crystal & symmetry & method & ρ [g/cc] & decomposition energy (negative if stable) [meV per atom] & energy of cohesion [eV/atom] \\
\hline
Mn$_{4}$SiTe$_{2}$ & No. 139 & r2SCAN+rVV10 & 5.18 & 113 & 3.75 \\